First-principles data

## Rb$_2$CrF$_6$ (space group Fm-3m), +3% biaxial strain in (001), no Poisson relaxation
MACE-MPA-0 (machine-learned potential) results
total energy per atom referenced to zero strain: 2.174 meV/atom
average in-plane stress (tensile positive): 0.702 GPa

## Ta$_2$VMn (space group P2/m), +2% biaxial strain in (001), no Poisson relaxation
revPBE results
N(E) within ~0.2 eV of E$_F$: 1.037 states/eV per atom
Fermi-surface average of v$_F$: 3.543 10⁵ m/s

## LiSrP (space group P-62m), in the LiBaP lattice
GW (G0W0 from PBE) results
calculated VBM–CBM gap: 2.19 eV

## Y$_3$BiO$_4$Se$_2$ (space group Amm2), ε$_{biax}$ = -1% in the (010) plane
DFT (PBEsol) results
CBM effective mass: 0.90 mₑ

## Ba$_2$SrTi$_3$O$_9$ (space group P4mm), ε$_{biax}$ = -2.4% in the (001) plane
rigid-ion Morse (force field) results
remark: doubtful
atomic volume: 12.3 Å³/atom

## Mg$_4$GeSiO$_8$ (space group P3m1), under uniaxial strain of -1.6% in the [0001] direction
rigid-ion Morse (force field) results
total energy per atom referenced to zero strain: 2.451 meV/atom
uniaxial tensile stress (negative in compression): -4.375 GPa

## ScInO$_3$ (space group R32), ordered, space group R32, 88% unlike pairs
MACE-MPA-0 (machine-learned potential) results
bulk modulus B$_0$: 164 GPa

## In$_4$NPAs$_2$ (space group R3m), under uniaxial strain of -3% in the [0001] direction
DFT-LDA results
atomic volume: 23.3 Å³/atom

## In$_2$LiGe (space group F-43m)
DFT (PBE) results
remark: doubtful
N(E) within ~0.2 eV of E$_F$: 0.533 states/eV per atom
Fermi-surface average of v$_F$: 7.374 10⁵ m/s

## CsBr (space group P6$_3$/mmc)
DFT (PBEsol) results
atomic volume: 57.7 Å³/atom

## MnTaSe$_2$Te$_2$ (space group P-6m2)
rVV10 results
remark: not the ground state
N(E) within ~0.2 eV of E$_F$: 0.704 states/eV per atom
spin polarization near E$_F$: -16.54 %
largest local magnetic moment (spin contribution): 2.806 μB

## delta′-Ti$_2$N, ε$_{biax}$ = -1.5% in the (001) plane
PET-OMat-S (machine-learned potential) results
total energy per atom referenced to zero strain: 8.706 meV/atom
average in-plane stress (tensile positive): -7.482 GPa

## Sc$_2$MgO$_4$ (space group R3m)
SevenNet-l3i5 (machine-learned potential) results
elastic stiffness c44: 63.55 GPa
isotropic Poisson ratio (VRH): 0.322
v$_L$ (polycrystal): 8.046 km/s
transverse elastic wave velocity in the polycrystal: 4.121 km/s
Debye temperature Θ$_D$ from the average sound velocity: 592.2 K

## Zn4S3Se (space group P3m1)
Stillinger-Weber (force field) results
atomic volume: 20.6 Å³/atom

## hexagonal Mg$_2$Ni (space group P6$_2$22), ε$_{biax}$ = -2.4% in the (10-10) plane
DFT (PBEsol) results
lattice constant c: 12.74 Å
calculated density: 3.692 g/cm³
nearest-neighbor distance averaged over all atoms: 2.585 Å
shortest Ni–neighbor distance in the first coordination shell: 2.510 Å
longest Ni–neighbour distance in the first coordination sphere: 2.671 Å
perpendicular strain ε$_⊥$ along the (10-10) normal: 1.607 %
lab value: unstrained Mg2Ni (Mg2Ni type, P6222): density = 3.46 g/cm³; unstrained Mg2Ni (hexagonal, P6222): a = 5.19, c = 13.22 Å

## Ge$_2$N$_2$O (space group Cc), under uniaxial strain of +0.5% in the [010] direction
DFT (PBEsol) results
CBM effective mass: 0.31 mₑ

## Hg3Zn3SSe5 (space group P3m1)
LAK results
remark: doubtful: the gap is so narrow that the bands may be inverted
CBM effective mass: 0.05 mₑ

## Al$_4$PAsSb$_2$ (space group P3m1)
DFT (PBEsol) results
atomic volume: 25.3 Å³/atom

## AgSe$_3$ (space group P4/mmm)
PBE+D4 results
remark: without LO-TO splitting
ω$_{max}$(Γ): 211 cm⁻¹

## TiAlNb$_5$Ru$_7$ (space group Amm2), under uniaxial strain of +1% in the [010] direction
DFT (PBE) results
total energy per atom referenced to zero strain: 1.208 meV/atom
uniaxial tensile stress (negative in compression): 2.193 GPa

## Ru4GeSi3 (space group R3)
HSE06@PBE results
remark: doubtful: the step to a band edge, which was taken from another method's bands, may not hold here
calculated VBM–CBM gap: 0.28 eV

## Ta5Nb (space group Pmm2)
DFT (PBEsol) results
N(E) within ~0.2 eV of E$_F$: 0.991 states/eV per atom

## ZnGa$_2$SiO$_6$ (space group I4/m)
PBE0@PBE results
calculated smallest direct gap: 2.990 eV

## dhcp Pd
MACE-MPA-0 (machine-learned potential) results
E − E$_{fcc}$: 9.51 meV/atom